{"formula": "SrPbSSe", "sg": "R3m", "xc": "r²SCAN", "volume [Å³ per atom]": 28.8}
{"formula": "MgScPd5Pt", "sg": "I212121", "xc": "MS1", "remark": "doubtful: it includes the strain energy of another functional's geometry", "energy of formation [eV per atom]": -0.72}
{"formula": "Mg2HfO4", "sg": "C2/m", "case": "(100) surface, 21.1 Å film", "xc": "rev-vdW-DF2", "ionization potential [eV]": 6.51}
{"formula": "Al2 Cr1 Cu1 Ir2 Zr2", "sg": "P4̄m2, No. 115", "case": "neutral Ir vacancy (V_Ir) (site 2 of 2), 32-site supercell, all Δμ = 0 relative to the elemental phases", "xc": "r²SCAN", "defect formation energy [eV]": 2.80}
{"formula": "Cl6 Cs2 Na1 Ti1", "sg": "Fm3̄m, No. 225", "xc": "HSE", "net moment [μB per atom]": 0.10}
{"formula": "Sc8P3Te3S", "sg": "R-3m", "xc": "SCAN+rVV10", "density of states within about 0.4 eV of the Fermi level [states/eV per atom]": 0.484}
{"formula": "Ni1 Pd2 Zn1", "sg": "P4/mmm, No. 123", "case": "Al-for-Zn substitution (Al_Zn), site fraction 1/8", "xc": "r²SCAN", "lattice constant a [Å]": 4.240, "lattice constant c [Å]": 2.953, "mean distance from the doped site to its 8 nearest neighbours [Å]": 2.560, "change in volume per atom [%]": -0.031}
{"formula": "As2 Ba1 Pt2(100) surface", "sg": "I4/mmm, No. 139", "case": "4.5 Å thick film", "xc": "HSEsol", "remark": "doubtful: it includes the strain energy of another functional's geometry", "surface energy [J/m²]": 1.00}
{"formula": "Mg2CuAl", "sg": "P4mm", "case": "(110) surface, 4.2 Å film", "xc": "GGA-PBEsol", "density of states within about 0.2 eV of the Fermi level [states/eV per atom]": 0.586}
{"formula": "B1 Co6 Sn2(111) surface", "sg": "Fm3̄m, No. 225", "case": "4.3 Å thick film", "xc": "GGA-PBEsol", "calculated band gap [eV]": 0.00}
{"formula": "Hf3 Mo1 Ru2(110) surface", "sg": "P4/mmm, No. 123", "case": "11.4 Å thick film", "xc": "HISS", "work function [eV]": 4.38}
{"formula": "Cd5Se2Te3", "sg": "Imm2", "case": "(100) surface, 9.0 Å film", "xc": "r2SCAN+D4", "calculated smallest direct gap [eV]": 1.795}
{"formula": "LiO8", "sg": "P-1", "case": "K substituting for Li, 1 in 4", "xc": "r2SCAN+D3(BJ)", "remark": "doubtful: the average over energy may be far from the value at the Fermi level itself, and can even change the other way", "density of states within about 0.4 eV of the Fermi level [states/eV per atom]": 0.287}
{"formula": "Bi3 Te4", "sg": "R3̄m, No. 166", "xc": "r2SCAN+D3(BJ)", "lattice constant a [Å]": 4.564, "lattice constant c [Å]": 40.16, "density [g/cm³]": 7.820, "mean distance to the nearest neighbour [Å]": 3.108, "mean spacing of the layers [Å]": 13.39}
{"formula": "In5 Ta1 Ti6", "sg": "Cmmm, No. 65", "xc": "r2SCAN+D3(BJ)", "density of states within about 0.4 eV of the Fermi level [states/eV per atom]": 0.836}
{"formula": "F3 Li3 Mo1 O3", "sg": "R3, No. 146", "xc": "CHGNet 0.3.0 (machine-learned potential)", "bulk modulus [GPa]": 48}